Calculated properties

Task: estimate the DFT (PBEsol) result for tetragonal Li₂CdSnS₄ (I4̄2m, tetragonal).
Answer: elastic constant C13 32.04 GPa, elastic constant C33 45.39 GPa, elastic constant C44 20.14 GPa, Poisson's ratio (Hill average) 0.326, longitudinal speed of sound in a polycrystal 4.207 km/s and transverse speed of sound in a polycrystal 2.136 km/s

Task: estimate the DFT (PBEsol) result for hexagonal ordered Hf₀.₇₅Zr₀.₂₅ (P6̄m2, hexagonal).
Answer: elastic constant C13 71.77 GPa, elastic constant C33 199.3 GPa, elastic constant C44 44.24 GPa, Drude plasma energy (mean over directions) 3.838 eV, Drude plasma energy (in the basal plane) 3.948 eV and Drude plasma energy (along c) 3.607 eV

Task: estimate the DFT (PBEsol) result for GeSi11 (P-4m2).
Answer: elastic constant C13 60.84 GPa, elastic constant C33 152.8 GPa, elastic constant C44 73.17 GPa, Poisson's ratio (Hill average) 0.228, Vickers hardness (empirical estimate) 9.204 GPa and longitudinal speed of sound in a polycrystal 8.148 km/s

Task: estimate the hybrid DFT (HSE06) result for rhombohedral NaLi₄NBr₂ (R3̄m, rhombohedral).
Answer: elastic constant C13 16.33 GPa, elastic constant C33 65.10 GPa, elastic constant C44 22.63 GPa, Poisson's ratio (Hill average) 0.244, longitudinal speed of sound in a polycrystal 4.675 km/s and transverse speed of sound in a polycrystal 2.720 km/s